monoclinic Ti2BrCl3I2 (Pm, monoclinic) by rev-vdW-DF2 -> ρ 3.859 g/cm^3, mean distance to the closest neighbouring atom 2.515 Å, a-axis lattice constant 6.385 Å, lattice constant b 5.921 Å, cell parameter along the c axis 6.731 Å, β (conventional cell) 115.0 degrees
orthorhombic Cu3NiCo (Imm2, orthorhombic) by r²SCAN -> ρ 9.165 g/cm^3, mean distance to the closest neighbouring atom 2.474 Å, average bond length from Co to its 12 closest atoms 2.501 Å, average bond length from Ni to its 12 closest atoms 2.499 Å
tetragonal Al2RhRu (P4/mmm, tetragonal) by r²SCAN -> ρ 8.104 g/cm^3, mean distance to the closest neighbouring atom 2.568 Å, average bond length from Rh to its 8 closest atoms 2.602 Å
monoclinic TiHfN2Se (C2/m, monoclinic) by r²SCAN -> ρ 7.903 g/cm^3, mean distance to the closest neighbouring atom 2.176 Å, a-axis lattice constant 14.34 Å, lattice constant b 3.536 Å, cell parameter along the c axis 6.061 Å, β (conventional cell) 114.3 degrees
monoclinic Pt3Pd5Te12 (Pm, monoclinic) by GGA-PBEsol -> ρ 9.489 g/cm^3, mean distance to the closest neighbouring atom 2.654 Å, a-axis lattice constant 6.959 Å, lattice constant b 4.021 Å, cell parameter along the c axis 16.72 Å, β (conventional cell) 97.98 degrees
orthorhombic Ba4TeSeH4 (Cmmm, orthorhombic) by HSE -> ρ 4.928 g/cm^3, mean distance to the closest neighbouring atom 2.838 Å, a-axis lattice constant 6.067 Å, lattice constant b 13.91 Å, cell parameter along the c axis 6.070 Å, average bond length from Te to its 20 closest atoms 3.929 Å
Mo8Co3Ir5 (Fmm2) by r²SCAN -> ρ 14.05 g/cm^3, mean distance to the closest neighbouring atom 2.657 Å, a-axis lattice constant 8.759 Å, lattice constant b 10.82 Å, cell parameter along the c axis 9.501 Å, average bond length from Ir to its 12 closest atoms 2.715 Å
triclinic Cu4Y3LaS4Te4 (P1, triclinic) by HSE -> ρ 6.083 g/cm^3, mean distance to the closest neighbouring atom 2.504 Å, a-axis lattice constant 6.383 Å, lattice constant b 7.417 Å, cell parameter along the c axis 7.505 Å, average bond length from Y to its 4 closest atoms 2.819 Å
BaPb3Ti2Nb2O12 (I4mm) by r²SCAN -> ρ 7.897 g/cm^3, mean distance to the closest neighbouring atom 2.149 Å, a-axis lattice constant 5.682 Å, cell parameter along the c axis 16.05 Å, average bond length from Pb to its 12 closest atoms 2.841 Å, average bond length from Ba to its 12 closest atoms 2.849 Å
cubic VSb3Rh12 (Im-3m, cubic) by r²SCAN -> ρ 11.62 g/cm^3, mean distance to the closest neighbouring atom 2.704 Å, a-axis lattice constant 7.784 Å, average bond length from V to its 12 closest atoms 2.693 Å, average bond length from Sb to its 12 closest atoms 2.772 Å
monoclinic Hg3CdZnSTe4 (Cm, monoclinic) by r²SCAN -> ρ 6.862 g/cm^3, mean distance to the closest neighbouring atom 2.686 Å, a-axis lattice constant 36.75 Å, lattice constant b 4.483 Å, cell parameter along the c axis 7.787 Å, β (conventional cell) 93.88 degrees
cubic Ni4AuZr (F-43m, cubic) by r²SCAN -> ρ 11.15 g/cm^3, mean distance to the closest neighbouring atom 2.529 Å, a-axis lattice constant 6.779 Å, average bond length from Ni to its 6 closest atoms 2.397 Å
rhombohedral CuRb4CsSb2 (R-3m, rhombohedral) by HSE -> ρ 3.915 g/cm^3, mean distance to the closest neighbouring atom 3.289 Å, a-axis lattice constant 6.259 Å, cell parameter along the c axis 29.32 Å, average bond length from Cs to its 8 closest atoms 3.936 Å, average bond length from Rb to its 8 closest atoms 3.880 Å
NiGaSnSiO6 (R3) by r²SCAN -> ρ 6.226 g/cm^3, mean distance to the closest neighbouring atom 1.886 Å, a-axis lattice constant 5.122 Å, cell parameter along the c axis 13.07 Å, average bond length from Si to its 6 closest atoms 1.821 Å, average bond length from Sn to its 6 closest atoms 2.232 Å
orthorhombic Pb2PdNd (Cmcm, orthorhombic) by GGA-PBEsol -> ρ 10.45 g/cm^3, mean distance to the closest neighbouring atom 2.865 Å, a-axis lattice constant 4.453 Å, lattice constant b 20.14 Å, cell parameter along the c axis 4.716 Å, average bond length from Pb to its 3 closest atoms 2.793 Å
tetragonal ordered InSb0.5P0.5 (P-4m2, tetragonal) by r²SCAN -> ρ 5.252 g/cm^3, mean distance to the closest neighbouring atom 2.656 Å, average bond length from P to its 4 closest atoms 2.612 Å, average bond length from Sb to its 4 closest atoms 2.790 Å